Simulation summary

Compound, System, Theory, "Si–Ge distance for the bond formed in the reaction, in the product [Å]", "H–Ge distance for the bond formed in the reaction, in the product [Å]"
2×1-reconstructed clean Si(001), "reaction SiH3Cl(g) → SiH2Cl* + H* (dissociative adsorption) at the two atoms of one dimer (bare Ge and bare Ge), 2.36 nm² cell", r2SCAN+rVV10, 2.37, 1.54